compound, symmetry, theory, remark, net spin moment [μB/atom]
GaAlS3, R-3m, HSE06+D3, -, 0.0
Nd3Tm4Mg13, Pmm2, DFT (r2SCAN), 4f moments left out, 0.0